DFT results

Task: estimate the DFT (r2SCAN) result for Br on O's site in cubic La2O3 (space group Ia-3).
Answer: unpaired electrons (charge +1) 0.0 and unpaired electrons (charge 0) 1

Task: estimate the DFT (r2SCAN) result for a molybdenum-for-scandium substitution in bixbyite Sc$_{2}$O$_{3}$ (Wyckoff 8a site, 6-fold coordinated by O, mean neighbour distance 2.12 Å) (remark: the spin is unsure).
Answer: unpaired electrons (charge -2) 1

Q: What does DFT (r2SCAN) give for a silver-for-zirconium substitution in ordered Hf$_{0.5}$Zr$_{0.5}$O$_{2}$ (space group No. 2) (chemically ordered alloy) (remark: the spin is unsure)?
A: The unpaired electrons (charge +1) is 0.0, the unpaired electrons (charge -1) is 0.0, the unpaired electrons (charge -2) is 1, the unpaired electrons (charge -3) is 0.0 and the local moment on the Ag atom (charge -2, in its PAW sphere) is 0.47 μB.

Q: What does r2SCAN+rVV10 give for a manganese-for-cadmium substitution in CdTe?
A: The unpaired electrons (charge 0) is 5 and the local moment on the Mn atom (charge 0, in its PAW sphere) is 4.38 μB.

Q: What does DFT (r2SCAN) give for an iron interstitial defect in trigonal NbLiO$_{3}$ (remark: a lower state may be missing; the guest may have taken a host atom's site)?
A: The unpaired electrons (charge +5) is 3, the unpaired electrons (charge +3) is 5, the unpaired electrons (charge +2) is 4, the unpaired electrons (charge +1) is 3, the local moment on the Fe atom (charge +5, in its PAW sphere) is 2.48 μB and the local moment on the Fe atom (charge +3, in its PAW sphere) is 4.10 μB.

Q: What does DFT (r2SCAN) give for a platinum interstitial defect in cubic TiSrO$_{3}$ (remark: the spin is unsure; a lower state may be missing)?
A: The unpaired electrons (charge +4) is 2, the unpaired electrons (charge +3) is 1, the unpaired electrons (charge +2) is 0.0, the unpaired electrons (charge +1) is 1, the local moment on the Pt atom (charge +4, in its PAW sphere) is 0.44 μB and the local moment on the Pt atom (charge +3, in its PAW sphere) is 0.30 μB.

Q: What does r2SCAN+rVV10 give for a rhenium-for-bismuth substitution in BiSbTe$_{3}$ (space group No. 10) (chemically ordered alloy) (remark: the spin is unsure)?
A: The unpaired electrons (charge +1) is 3, the unpaired electrons (charge 0) is 2, the unpaired electrons (charge -1) is 1, the local moment on the Re atom (charge +1, in its PAW sphere) is 2.03 μB, the local moment on the Re atom (charge 0, in its PAW sphere) is 1.48 μB and the local moment on the Re atom (charge -1, in its PAW sphere) is 0.88 μB.

Q: What does DFT (r2SCAN) give for a selenium-for-fluorine substitution in tetragonal MgF$_{2}$ (remark: the spin is unsure)?
A: The unpaired electrons (charge +5) is 0.0, the unpaired electrons (charge +4) is 1, the unpaired electrons (charge +3) is 0.0, the unpaired electrons (charge +2) is 1, the unpaired electrons (charge +1) is 2 and the unpaired electrons (charge 0) is 1.